[PBEsol] RuCo2Cu intermetallic (C2/m, No. 12), +3.6% axial strain along [010] at fixed cross-section (remark: not the ground state; doubtful): E(ε) − E(0) = 15.82 meV atom⁻¹
[PBE0] marcasite iron disulfide (Pnnm, No. 58), +1.6% [001] uniaxial strain: theoretical energy band gap = 2.83 eV
[LDA] TiBrCl (P4/nmm, No. 129): hole effective mass (harmonic mean over directions) = 1.725 mₑ, maximum local spin moment = 2.124 Bohr magnetons
[PBE] Si3Sn (P-4m2, No. 115): Hill shear modulus = 46.97 GPa, Young's modulus E in the Hill approximation = 115.2 GPa, elastic tensor component C11 = 140.0 GPa, elastic tensor component C12 = 23.53 GPa, elastic tensor component C13 = 46.37 GPa
[PBEsol] gray selenium (Se): Hill shear modulus = 20.22 GPa, Young's modulus E in the Hill approximation = 49.54 GPa, elastic tensor component C11 = 38.44 GPa, elastic tensor component C12 = 10.83 GPa, elastic tensor component C13 = 29.60 GPa; vs measured: shear modulus = 9.2 GPa (hexagonal, 300 K, Voigt-Reuss-Hill average of measured single-crystal constants), Young's modulus = 23.4 GPa (trigonal, isotropic value calculated from elastic data), C11 = 18.7 GPa (hexagonal, single crystal, 300 K), C12 = 7.3 GPa (trigonal, single crystal, 298 K), C13 = 26.2 GPa (hexagonal, single crystal, 300 K)
[GW (G0W0 from PBE)] β-silicon carbide: theoretical minimum direct band gap = 5.596 eV; vs measured: smallest direct gap = 6.0 eV (3C, 298 K)
[SCAN] K3NaFeCl6 (R-3m): maximum local spin moment = 3.607 Bohr magnetons
[MS2] RhCo intermetallic (P-6m2, No. 187), +2% biaxial (0001) strain at constant perpendicular cell length: theoretical energy band gap = 0.00 eV